First-principles data

MgCu2-type Al2Sr in Fd-3m, no. 227, relaxed using the r2SCAN functional by DFT (r2SCAN) -> average carrier speed at the Fermi level 7.75 ×10⁵ m/s
benzene adsorbed on amorphous SiO2 with 2.1 OSiMe3 and 2.1 OH per nm², coverage 0.69 per nm², intact by r²SCAN+rVV10 (remark: one small patch, and a learned potential made the glass; the surface is metastable, as it has a lower form) -> net charge of the adsorbed species by Bader partitioning 0.02 e, ΔE_vac on adsorption -0.24 eV